{"formula": "Fd-3m Si(111) on P213 OsSi(100), fit 2", "xc": "r2SCAN+rVV10", "work of separation per unit area [J/m²]": 3.33, "shortest interatomic distance across the interface [angstrom]": 2.35, "interfacial dipole energy [eV]": -0.117}
{"formula": "W–Cd2SeTe(110) interface", "xc": "r2SCAN with HSE06 band edges", "remark": "this method failed a lab check: a barrier's change between two contacts on one III–V crystal; this method failed a lab check: a barrier's change between two nitrides or other such compounds on Si or Ge", "φ_Bn [eV]": -0.600, "φ_Bp [eV]": 1.70}
{"formula": "CsRb2LuNb2O8", "sg": "P-3m1", "xc": "r²SCAN", "ε_misfit on 4H-SiC(0001) (best match with symmetry retained) [%]": 0.2, "minimal coincident interface area (MCIA) with 4H-SiC(0001) at 2% tolerance [Å²]": 33, "ε_misfit on 4H-SiC(0001) (best simple match with symmetry retained) [%]": 0.2, "lattice mismatch strain on 4H-SiC(0001) (best simple match) [%]": 0.2}
{"formula": "LaZn5(0001) [P6/mmm] on top of Ge(100) [Fd-3m], lattice match 4", "xc": "r2SCAN+rVV10", "remark": "this method failed a lab check: work of separation", "work of separation per unit area [J/m²]": 2.01}
{"formula": "BeS(100) [F-43m] with an YPt2(100) [Fd-3m] overlayer", "xc": "r2SCAN+rVV10 with HSE06 band edges", "remark": "this method failed a lab check: a barrier's change between two metals on one substrate", "φ_Bn [eV]": 1.25, "φ_Bp [eV]": 2.83}
{"formula": "Ir(110) [Fm-3m] on top of LaAlO3(10-14) [R-3c]", "xc": "r2SCAN+rVV10", "remark": "this method failed a lab check: work of separation", "work of separation per unit area [J/m²]": 1.97}
{"formula": "Ta(110) coating on Sr-terminated SrHfO3(101)", "xc": "r2SCAN+rVV10", "vertical distance across the interface [angstrom]": 2.44}
{"formula": "Fm-3m BaO(100) on I4/mmm SrO2(001)", "xc": "r2SCAN+rVV10 with HSE06 band edges", "valence band offset (BaO relative to SrO2) [eV]": 1.14, "conduction band offset (BaO relative to SrO2) [eV]": -0.339}
{"formula": "BaNbO3(100) [Pm-3m] on top of Co(10-10) [P63/mmc]", "xc": "r2SCAN+rVV10", "work of separation per unit area [J/m²]": 2.51, "shortest interatomic distance across the interface [angstrom]": 1.99, "contact potential difference [eV]": -2.41}
{"formula": "β-AlxIn1−xGaO3 (x = 0.75)/β-Al1.5In0.25Ga0.25O3 heterojunction (substrate: β-Al1.5In0.5O3(001))", "xc": "a dielectric-dependent hybrid + spin-orbit coupling", "remark": "this method failed a lab check: barrier for holes", "valence band offset (β-Al0.75In0.25GaO3 relative to β-Al1.5In0.25Ga0.25O3) [eV]": 0.288}
{"formula": "InxAl1−xP (x = 0.8125)/InxAl1−xP (x = 0.375) heterojunction (substrate: In0.375Ga0.625As(001))", "xc": "HSE06 + spin-orbit coupling", "conduction band offset (In0.375Al0.625P relative to In0.8125Al0.1875P) [eV]": -0.0178, "valence band offset (In0.8125Al0.1875P relative to In0.375Al0.625P) [eV]": 0.0399, "theoretical E_g(In0.8125Al0.1875P) [eV]": 1.81, "theoretical E_g(In0.375Al0.625P) [eV]": 1.83}
{"formula": "WSe2 on MoSSe", "xc": "r2SCAN+rVV10 with HSE06 band edges", "remark": "this method failed a lab check: barrier for holes", "valence band offset (MoSSe relative to WSe2) [eV]": -0.340}